{"formula": "α-cristobalite SiO2(101) with a single-silanol density of 4.9 nm⁻²", "case": "band of the O-H stretch of OH bonded to Ru and Si (one mode per cell) at the reacting site after the step O-Ru(C5H5)* + HCOOH → O-Ru(O2CH)* + CpH (earlier: RuCp2 binds at O-H and loses Cp as CpH), cell area 1.6 nm²", "xc": "PBEsol", "remark": "such values missed their lab check in r2SCAN+rVV10; the product may have lower forms", "harmonic vibrational frequency [1/cm]": 3659}